Formula  Space group  System  Functional  Remark  Result
Fe5Ni  C2/m  (010) surface, 14.6 Å film  HSE  not the ground state  net magnetization 2.55 μ_B/atom
Y3Fe2B2N3  I4/mmm  V(Fe)× center, 50-atom supercell, elemental reference states  r²SCAN  -  defect formation energy 2.33 eV
Hf2Sn2S7Se  P3m1  neutral Sn vacancy (next to 3 S and 3 Se), 36-atom cell, from the pure elements  rev-vdW-DF2  -  defect formation energy 2.53 eV
NaAcPo2  R-3m  -  HSE  -  unit-cell edge length a 4.851 angstrom; cell length c 23.12 angstrom; density 7.061 g cm⁻³; mean nearest-neighbour (NN) spacing 3.395 angstrom; minimum distance between any two atoms 3.391 angstrom